Computed values

We ran hybrid DFT (HSE06) on an Al-for-C substitution in 4H-SiC (P63mc, No. 186) (on the quasi-cubic site of C, net spin 1 μB at charge +4 and 2 μB at charge +3) (remark: it has rearranged away from the named sites; the spin is unsure; one vibration describes it poorly; such barriers missed their lab check, and real ones can be far lower) and found that its electron capture barrier from Marcus theory (initial charge state +4) is 0.90 eV, its hole capture barrier Eb (classical, CCD, initial charge state q = +3) is 0.23 eV and its Marcus-theory energy barrier to hole capture, initial charge +3 is 0.09 eV.

When a Ge-for-Si substitution adjacent to a B-for-Si substitution in alpha-quartz SiO2 (net spin 1 μB at charge 0 and 0 μB at charge -1) is calculated with HISS (remark: the carrier changes its orbital on the way; such barriers missed their lab check, and real ones can be far lower), the electron capture barrier from Marcus theory (initial charge state 0) is 2.34 eV and the Marcus-theory energy barrier to hole capture, initial charge -1 is 0.04 eV.